{"formula": "reaction Mo(CH3NCH2)(N(CH3)2)* → Mo(N(CH3)2)* + CH3NCH2* on Mo(110)", "xc": "harmonic transition-state theory on rev-vdW-DF2", "remark": "this method missed its lab check on barriers", "base-10 logarithm of the forward reaction rate constant in s⁻¹ at 200 °C": 2.6, "base-10 logarithm of the forward reaction rate constant in s⁻¹ at 300 °C": 4.5, "base-10 logarithm of the forward reaction rate constant in s⁻¹ at 400 °C": 5.8, "log10(k_rev/s⁻¹) at 300 °C, per site at unit coverages": 8.6}
{"formula": "the reaction Ru(CO)2* → Ru(CO)* + CO* on Ru(0001) precovered with 11.8 O per nm²", "case": "1.02 nm² cell", "xc": "harmonic transition-state theory on rev-vdW-DF2", "remark": "this method missed its lab check on clean surfaces' barriers; the barrier may be too high, as the path starts above the reactants' lowest state; the saddle has no imaginary mode on a rigid slab; the barrier may be too low, as DFT didn't follow the whole path", "base-10 logarithm of the forward reaction rate constant in s⁻¹ at 200 °C": 3.3, "base-10 logarithm of the forward reaction rate constant in s⁻¹ at 300 °C": 4.9, "base-10 logarithm of the forward reaction rate constant in s⁻¹ at 400 °C": 6.0, "log10(k_rev/s⁻¹) at 300 °C, per site at unit coverages": 3.3}
{"formula": "surface reaction Hacac(ads) → acac(ads) + H(ads) on Rh(111)", "case": "Hacac: acetylacetone (enol), acac: acetylacetonate", "xc": "harmonic transition-state theory on RPBE//rev-vdW-DF2", "remark": "the reactant is unbound in this method, so this means little", "base-10 logarithm of the forward reaction rate constant in s⁻¹ at 200 °C": 5.8, "base-10 logarithm of the forward reaction rate constant in s⁻¹ at 300 °C": 7.1, "base-10 logarithm of the forward reaction rate constant in s⁻¹ at 400 °C": 8.0}